First-principles data

trigonal Te, substitutional bismuth (BiTe), site fraction 1/27
functional: GGA-PBEsol
lattice constant a: 4.326 Å
mean distance from the doped site to its 2 nearest neighbours: 3.016 Å
change in volume per atom: 0.039 %

ZnAl2Se2Te2 (C2), Si substituting for Al (site 1 of 2), 10% Si
functional: GGA-PBEsol
lattice constant a: 8.134 Å
lattice constant b: 11.16 Å
lattice constant c: 5.808 Å
mean distance from the doped site to its 4 nearest neighbours: 2.544 Å
change in volume per atom: 0.030 %